Calculated properties

| Formula | Space group | Case | Method | Remark | Result | experiment |
|---|---|---|---|---|---|---|
| diplatinum silicide | P6₃/mmc | at 3 GPa | PBE | - | DOS near E_F (about ±0.2 eV) 0.416 states/eV per atom | - |
| TiRuIr₂Si₈ | Cmmm | at 12 GPa | PBE | - | DOS near E_F (about ±0.4 eV) 0.302 states/eV per atom | - |
| AuZn3 | Pm-3m | - | PBE+D3(BJ) | - | ΔE_f -0.12 eV/atom | AuZn3 (Pm-3n): formation enthalpy = -93.8 kJ/mol, or -0.243 eV/atom (298 K) |
| MgGeO₂ | P4/nmm | - | LDA | - | atomic volume 12.7 Å^3/atom | - |
| SnCdS₂ | - | isolated sheet | HSE06@PBE | doubtful | electron affinity (EA) 3.77 eV | - |
| Nb₂CN | Imm2 | +3% biaxial strain in the (010) plane | r2SCAN | - | atomic volume 12.0 Å^3/atom | - |
| Mg₂SnSe₆S | - | isolated sheet | PBE | doubtful | electron affinity (EA) 4.53 eV | - |
| AlGaO₃ | R3̄ | -3% biaxial strain in the (0001) plane | PET-OMat-S (machine-learned potential) | - | strain energy per atom 26.30 meV atom⁻¹; mean biaxial stress (tension positive) -15.77 GPa | - |